We ran DFT-r2SCAN on CrB-type YSi in Cmcm and found that its frequency of the lowest Γ-point optical mode (negative values denote imaginary frequencies) is 152.5 cm⁻¹.
We ran optB88-vdW on Sr6Te3S2Se in C2 (remark: doubtful) and found that its electron band mass is 0.36 m_0.
We ran DFT-r2SCAN on hexagonal Cu6InSn in P-6m2, No. 187 and found that its phonon-limited in-plane resistivity ρab at 300 K is 7.545 μΩ·cm, its phonon contribution to the c-axis resistivity at 300 K is 6.129 μΩ·cm, its λ is 0.338 and its electron mean free path at 300 K is 13.32 nm.
We ran HSE12 on monoclinic SiGeC3 in Cm, No. 8 and found that its volume is 10.2 Å^3/atom.
When CsAuCaTe2 in Cmme is calculated with DFT-r2SCAN, the electron band mass is 0.62 m_0.
When Al2SSe2 in C2/m is calculated with PET-OMAD-S+D3(BJ) (machine-learned potential), the frequency of the lowest Γ-point optical mode (negative values denote imaginary frequencies) is 39.20 cm⁻¹, the average lattice thermal conductivity at 300 K is 5.804 W/mK and the mean κ_lat of the monoisotopic crystal at T = 300 K is 5.950 W/mK.
We ran DFT-r2SCAN on In2Al3N5 in R-3m (at 2.5 GPa) and found that its relative change in volume ΔV/V0 is -1.039 %.
We ran DFT (LDA) on rhombohedral PdPtNiSi3 in R3m, No. 160 and found that its calculated energy gap is 0.00 eV.
We ran PET-MAD-S 1.6 (machine-learned potential) on Ti4ZrMo3C4 in R3m (remark: doubtful: the cell is unstable against strain in DFT) and found that its arithmetic mean of the Voigt and Reuss shear moduli is 69.78 GPa, its Young's modulus (Voigt–Reuss–Hill average) is 185.0 GPa, its elastic stiffness constant C11 is 278.3 GPa, its elastic stiffness constant C12 is 135.2 GPa, its elastic stiffness constant C13 is 108.9 GPa and its elastic stiffness constant C33 is 329.9 GPa.
When B2 TiAl in Pm-3m, No. 221 is calculated with GW (G0W0@PBEsol), the calculated energy gap is 0.00 eV. Experiment gives TiAl (phase not stated) a band gap of 0 eV (metallic, no gap).
When HfZr5Ga3N3 in Cm is calculated with PET-OMat-S (machine-learned potential), the volume is 16.2 Å^3/atom.
When rhombohedral Y2Pt3Cu in R-3m, No. 166 (at the lattice parameters of Y2Ru3Cu) is calculated with OFR2, the mean density of states in a window of roughly ±0.2 eV centred on EF is 0.558 states/eV per atom.
We ran DFT-PBEsol on rhombohedral AgAuSn in R-3m, No. 166 and found that its ⟨ρλ⟩ (orientational average) is 15.14 10⁻¹⁶ Ω m², its basal-plane resistivity scaling figure of merit (ρ0λ) is 12.95 10⁻¹⁶ Ω m², its (ρλ)_c is 22.88 10⁻¹⁶ Ω m², its energy relative to the F-43m phase is 5.55 meV per atom, its VRH Poisson's ratio is 0.395 and its vL (polycrystal) is 3.114 km/s.
When tetragonal Ca4AsSeSCl in I-4m2, No. 119 is calculated with DFT-r2SCAN (remark: doubtful), the directionally averaged hole effective mass (harmonic mean) is 0.592 m_0.
We ran r²SCAN+SOC on tetragonal Fr2PbCl4 in I4/mmm, No. 139 and found that its formation energy per atom is -1.83 eV per atom.
When tetragonal MgCeSn in I4/mmm, No. 139 (+1% isotropic strain within the (100) plane) is calculated with DFT-r2SCAN, the volume is 28.5 Å^3/atom.